{"compound": "hydroxylated (0001) slab of hexagonal La₂O₃ (OH coverage: 10.0 nm⁻²)", "system": "N atom (in C12H29N3Ta; bonded to C and Ta; accepting an H bond from O) of the adsorbed product of the step O-H* + Ta(NtBu)(NEt2)3 → O-Ta(NtBu)(NEt2)2* + HNEt2, coverage 0.83 per nm²", "method": "r2SCAN+rVV10", "remark": "one of several forms of this termination; the surface is metastable, as it has a lower form; the product may have lower forms", "bond length d(N-C) [angstrom]": 1.43, "bond length d(N-Ta) [angstrom]": 1.81, "acceptor···H separation in the H bond accepted from O–H [angstrom]": 2.25, "height above the topmost non-hydrogen atom of the adsorbate-free surface [angstrom]": 2.5}